We ran r2SCAN+rVV10 shifted to the HSE06 gap on C₂₈H₂₂N₄ (P-1, No. 2) and found that its n(589 nm) at 50° from c is 1.64, its refractive index at 589 nm for light polarized at 22° to b is 2.17 and its n(589 nm) at 49° from c is 2.44.

When Cu2Zn3(AsO4)4 (P1) is calculated with DFT-r2SCAN, the C45 is 0.1 GPa, the C46 is 0.8 GPa and the C56 is 8.2 GPa.

We ran r2SCAN+rVV10 on PuBi (Fm-3m) and found that its density of states at the Fermi level is 0.50 per eV per atom.

We ran DFT-r2SCAN on intermetallic CaLaMgGa (F-43m, No. 216) and found that its C_abs/V of a small sphere in water (400–700 nm) is 20 μm²/μm³ and its C_abs/V of a small sphere in water (700–1350 nm) is 5.4 μm²/μm³.

When intermetallic ScCoIrAl (F-43m, No. 216) is calculated with DFT-r2SCAN, the Sc 3d partial density of states at the Fermi level per eV per Sc atom is 0.086, the Co 3d partial density of states at the Fermi level per eV per Co atom is 0.15, the Ir 5d partial density of states at the Fermi level per eV per Ir atom is 0.078 and the Al 3p partial density of states at the Fermi level per eV per Al atom is 0.036.

When intermetallic La₂Cu₃Zn₂ (C2/m, No. 12) is calculated with DFT-r2SCAN, the smallest copper–copper separation d_min is 2.40 Å, the closest Cu–Zn contact distance is 2.50 Å and the closest La–Cu contact distance is 3.12 Å.

When Rh₂K₂GeO₆ (C2/m, No. 12) is calculated with DFT-r2SCAN, the hull distance is 0.0 meV/atom, the E_coh is 4.54 eV/atom and the density ρ is 5.19 g/cc.

When intermetallic CaNiCuGa₂ (I-4m2, No. 119) is calculated with DFT-r2SCAN, the absolute value of the nuclear quadrupole coupling constant of nickel is 1.55 MHz, the highest Ni NQR frequency is 0.777 MHz, the principal component of the electric field gradient at the copper site is 1.83 ×10²¹ V/m², the asymmetry parameter η of the Cu EFG tensor is 0.00, the absolute value of the nuclear quadrupole coupling constant of copper is 9.73 MHz and the highest Cu NQR frequency is 4.86 MHz.

When intermetallic Sr₂Ag₃Au₂ (C2/m, No. 12) is calculated with DFT-r2SCAN, the closest Ag–Au contact distance is 2.85 Å, the smallest silver–silver separation d_min is 2.86 Å and the closest Sr–Au contact distance is 3.14 Å.

When intermetallic AgGa₆Al₃ (Cmc2₁, No. 36) is calculated with DFT-r2SCAN, the closest Ga–Al contact distance is 2.52 Å, the closest Ag–Ga contact distance is 2.59 Å and the smallest gallium–gallium separation d_min is 2.60 Å.

When SrAl2Sb2 (R-3m) is calculated with r2SCAN+rVV10, the C11 is 99.1 GPa, the C12 is 25.1 GPa, the C13 is 29.2 GPa, the C33 is 77.6 GPa, the C44 is 32.0 GPa and the C14 is 14.4 GPa.

We ran DFT-HSE06 on cesium sodium chromium chloride (Cs₂NaCrCl₆) (P-3m1, No. 164) and found that its computed bandgap energy is 4.2 eV.

We ran r2SCAN shifted to the HSE06 gap on LaSiBO5 (P31) and found that its direct-transition absorption onset at α = 1 × 10⁴ cm⁻¹ is 7.25 eV, its computed absorption onset relative to the band gap is 0.07 eV, its direct-transition absorption onset at α = 10 × 10⁴ cm⁻¹ is 7.82 eV, its absorption coefficient at 589 nm from direct transitions is 0.00 per μm and its ideal solar conversion efficiency of a 0.5 micron thick PV cell without phonon-assisted absorption is 0.0 %.

When sodium tin sulfide (Na₄Sn₃S₈) (C2/c, No. 15) is calculated with DFT-r2SCAN, the per-atom electron population of the occupied Sn(5s) states is 1.2, the occupied Sn 5s band center relative to the valence band maximum is -7.70 eV, the per-atom electron population of the occupied Sn(5p) states is 2.0, the per-atom electron population of the occupied S(3p) states is 4.8 and the occupied S 3p band center relative to the valence band maximum is -1.59 eV.

When lanthanum ruthenium palladium bromide (La₆Ru₂PdBr₃) (C2/m, No. 12) is calculated with r2SCAN+rVV10, the interband contribution to ε_2 at 0.5 eV is 24, the interband contribution to ε_2 at 0.75 eV is 22, the interband contribution to ε_2 at 1 eV is 12, the interband contribution to ε_2 at 1.25 eV is 8.9, the interband contribution to ε_2 at 1.5 eV is 8.8 and the interband contribution to ε_2 at 2 eV is 11.

We ran DFT-r2SCAN on Li3Tl3PtO8 (R-3m) and found that its per-atom electron population of the occupied Tl(6s) states is 0.9, its occupied Tl 6s band center relative to the valence band maximum is -5.48 eV, its per-atom electron population of the occupied Tl(6p) states is 0.7, its occupied Tl 6p band center relative to the valence band maximum is -3.59 eV, its per-atom electron population of the occupied Pt(5d) states is 7.6 and its occupied Pt 5d band center relative to the valence band maximum is -3.46 eV.

When KYS₂O₈ (P-3, No. 147) is calculated with DFT-r2SCAN, the average Bader volume of K is 21.0 Å^3, the average Bader volume of Y is 12.6 Å^3, the average Bader volume of S is 3.5 Å^3 and the average Bader volume of O is 17.7 Å^3.

When calcium gold silicide (Ca₂AuSi₂) (C2/m, No. 12) is calculated with DFT-r2SCAN, the C46 is 9.5 GPa.

We ran DFT-r2SCAN on ordered Ba₀.₃₇₅Sr₀.₁₂₅Ca₀.₅ (I4/mmm, No. 139) and found that its Ba 5d partial density of states at the Fermi level per eV per Ba atom is 1.57, its Sr 4d partial density of states at the Fermi level per eV per Sr atom is 1.18 and its Ca 3d partial density of states at the Fermi level per eV per Ca atom is 0.61.

We ran DFT-r2SCAN on U₂O₂Se (P-3m1, No. 164) and found that its computed band gap including spin-orbit coupling is 0.00 eV.

We ran DFT-HSE06 on PdCs₂Po₂ (Immm, No. 71) and found that its computed bandgap energy is 0.8 eV.

We ran DFT-r2SCAN on PdCuGa6 (C2/m) and found that its interband contribution to ε_2 at 0.5 eV is 70, its interband contribution to ε_2 at 0.75 eV is 55, its interband contribution to ε_2 at 1 eV is 37, its interband contribution to ε_2 at 1.25 eV is 34, its interband contribution to ε_2 at 1.5 eV is 34 and its interband contribution to ε_2 at 2 eV is 30.

We ran DFT-r2SCAN on intermetallic VMoPt₆ (C2/m, No. 12) and found that its density of states at the Fermi level is 0.53 per eV per atom.

We ran r2SCAN shifted to the HSE06 gap on Na₃NpO₆ (P2₁/c, No. 14) and found that its computed absorption onset relative to the band gap is 0.12 eV, its direct-transition absorption onset at α = 10 × 10⁴ cm⁻¹ is 3.51 eV, its absorption coefficient at 589 nm from direct transitions is 0.00 per μm and its ideal solar conversion efficiency of a 0.5 micron thick PV cell without phonon-assisted absorption is 7.8 %.